DFT results

monoclinic Al$_{8}$P$_{5}$Sb$_{3}$ (#6), ε$_{biax}$ = +2.25% in the (010) plane, all other strains zero by DFT-PBEsol (remark: without LO-TO splitting) → highest zone-center phonon frequency 417 cm⁻¹
Hf3Ti2In (Cmmm) by DFT (r2SCAN) (remark: without LO-TO splitting) → highest zone-center phonon frequency 232 cm⁻¹
InAl4SbAs4 (R3m), +1% biaxial strain in the (11-20) plane, other dimensions held by hybrid DFT (HSE06) (remark: without LO-TO splitting) → highest zone-center phonon frequency 373 cm⁻¹
tetragonal LaLuV$_{2}$O$_{8}$ (lanthanum lutetium vanadium oxide) (#119), biaxial ε$_{∥}$ = +1%, (001) plane by DFT (r2SCAN) (remark: without LO-TO splitting) → highest zone-center phonon frequency 903 cm⁻¹
In2CF2 (P-3m1) by DFT (LDA) (remark: without LO-TO splitting) → highest zone-center phonon frequency 462 cm⁻¹
rhombohedral Y$_{2}$In$_{2}$AlN$_{5}$ (yttrium indium aluminum nitride) (#166), shear strain of +4.5% between the [0001] and [11-20] directions by DFT (r2SCAN) (remark: without LO-TO splitting) → highest zone-center phonon frequency 648 cm⁻¹
rhombohedral Sc$_{2}$TeS (#166) by hybrid DFT (HSE06) (remark: without LO-TO splitting) → highest zone-center phonon frequency 345 cm⁻¹
orthorhombic AlGa$_{2}$P$_{2}$As (#44) by SevenNet-0 (machine-learned potential) (remark: without LO-TO splitting) → highest zone-center phonon frequency 383 cm⁻¹
tetragonal Zr2SiPTe2 (P-4m2) by rev-vdW-DF2 (remark: without LO-TO splitting) → highest zone-center phonon frequency 362 cm⁻¹
hexagonal Zr$_{2}$N$_{2}$Se (#194), ε$_{biax}$ = +1% in the (0001) plane, all other strains zero by DFT-PBEsol (remark: without LO-TO splitting) → highest zone-center phonon frequency 629 cm⁻¹
tetragonal ZnAg$_{2}$SnTe$_{4}$ (zinc silver tin telluride) (#121) by DFT (r2SCAN) (remark: without LO-TO splitting) → highest zone-center phonon frequency 187 cm⁻¹
trigonal ZrNb2ReS8 (P3m1) by rVV10 (remark: without LO-TO splitting) → highest zone-center phonon frequency 380 cm⁻¹
monoclinic AlIn$_{3}$Sb$_{2}$As$_{2}$ (#5) by DFT-PBEsol (remark: without LO-TO splitting) → highest zone-center phonon frequency 330 cm⁻¹
rhombohedral PdNi$_{2}$Sn$_{4}$ intermetallic (#166), at 12 GPa by DFT (r2SCAN) (remark: without LO-TO splitting) → highest zone-center phonon frequency 258 cm⁻¹
BaSr2CaSe4 (Cmmm), -1.5% biaxial strain in the (010) plane by DFT (r2SCAN) (remark: without LO-TO splitting) → highest zone-center phonon frequency 209 cm⁻¹
cubic Mg$_{6}$SnO$_{8}$ (magnesium tin oxide) (#225) by PET-OMAD-S (machine-learned potential) (remark: without LO-TO splitting) → highest zone-center phonon frequency 592 cm⁻¹